First-principles data

## Ba2PdPt3In4 (space group P-4m2)
r²SCAN results
size of the Pd NMR quadrupolar coupling C_Q: 146 MHz
max. NQR freq. (Pd): 43.9 MHz

## ordered Ba0.5Sr0.5Pd2Ge (space group P-6m2)
r²SCAN results
size of the Sr NMR quadrupolar coupling C_Q: 51.8 MHz
max. NQR freq. (Sr): 8.64 MHz
electric field gradient V_zz at Ge: 8.40 ×10²¹ V/m²
EFG asymmetry parameter η at the Ge site: 0.00
size of the Ge NMR quadrupolar coupling C_Q: 39.8 MHz
max. NQR freq. (Ge): 6.63 MHz

## Hf2VFe5B2 (space group P4/mbm)
r²SCAN results
size of the V NMR quadrupolar coupling C_Q: 0.712 MHz
max. NQR freq. (V): 0.153 MHz
electric field gradient V_zz at B: -0.05 ×10²¹ V/m²
EFG asymmetry parameter η at the B site: 0.82
size of the B NMR quadrupolar coupling C_Q: 0.044 MHz
max. NQR freq. (B): 0.025 MHz

## CaY2Zn (space group P4mm)
r²SCAN results
size of the Zn NMR quadrupolar coupling C_Q: 2.05 MHz
max. NQR freq. (Zn): 0.614 MHz

## LaCoAl (space group P2_1/c)
r²SCAN results
size of the Co NMR quadrupolar coupling C_Q: 112 MHz
max. NQR freq. (Co): 23.9 MHz
electric field gradient V_zz at Al: -4.74 ×10²¹ V/m²
EFG asymmetry parameter η at the Al site: 0.78
size of the Al NMR quadrupolar coupling C_Q: 16.8 MHz
max. NQR freq. (Al): 4.61 MHz

## Hf2FeNiBi2 (space group I-42d)
r²SCAN results
size of the Bi NMR quadrupolar coupling C_Q: 114 MHz
max. NQR freq. (Bi): 17.8 MHz

## MgZnGa3 (space group P2_1/m)
r²SCAN results
size of the Zn NMR quadrupolar coupling C_Q: 7.19 MHz
max. NQR freq. (Zn): 1.95 MHz

## KIn2Br3 (space group I4/mmm)
r2SCAN+rVV10 results
size of the In NMR quadrupolar coupling C_Q: 18.7 MHz
max. NQR freq. (In): 3.12 MHz

## TiAu4In (space group Pmmm)
r²SCAN results
size of the In NMR quadrupolar coupling C_Q: 7.65 MHz
max. NQR freq. (In): 1.23 MHz

## Ga(SO4)F (space group C2/c)
r²SCAN results
size of the S NMR quadrupolar coupling C_Q: 1.95 MHz
max. NQR freq. (S): 1.07 MHz
electric field gradient V_zz at F: 14.6 ×10²¹ V/m²
EFG asymmetry parameter η at the F site: 0.24

## ScNbNi4Al2 (space group P4/mmm)
r²SCAN results
size of the Nb NMR quadrupolar coupling C_Q: 0.824 MHz
max. NQR freq. (Nb): 0.137 MHz
electric field gradient V_zz at Ni: 0.17 ×10²¹ V/m²
EFG asymmetry parameter η at the Ni site: 0.40
size of the Ni NMR quadrupolar coupling C_Q: 0.670 MHz
max. NQR freq. (Ni): 0.344 MHz

## Ba2IBrF2 (space group P4mm)
r2SCAN+rVV10 results
size of the Br NMR quadrupolar coupling C_Q: 20.7 MHz
max. NQR freq. (Br): 10.3 MHz
electric field gradient V_zz at F: -0.59 ×10²¹ V/m²
EFG asymmetry parameter η at the F site: 0.83

## Na2HfTeO6 (space group R-3)
r²SCAN results
size of the O NMR quadrupolar coupling C_Q: 6.91 MHz
max. NQR freq. (O): 2.07 MHz

## ordered In0.125Ga0.75Al0.125 (space group P4/mmm)
r²SCAN results
size of the Al NMR quadrupolar coupling C_Q: 1.24 MHz
max. NQR freq. (Al): 0.372 MHz

## AgMnOS (space group P4/nmm)
r²SCAN results
size of the S NMR quadrupolar coupling C_Q: 10.9 MHz
max. NQR freq. (S): 5.45 MHz

## Hf2TiSe6 (space group C2/m)
r2SCAN+rVV10 results
size of the Ti NMR quadrupolar coupling C_Q: 10.2 MHz
max. NQR freq. (Ti): 2.18 MHz